DFT results

T-phase (P42/nmc) HfO2 (110) film with 2 layers of metal ions and vacuum on both sides, indexed on a 3.6 × 3.6 × 5.2 Å cell, in-plane lattice relaxed, with areas as cut, bare, held to its symmetry; one-shot HSE06 on r²SCAN+rVV10 orbitals and geometries (remark: not checked against measurements); bulk energy of the parent phase with respect to monoclinic P21/c bulk: 155.5 meV per cation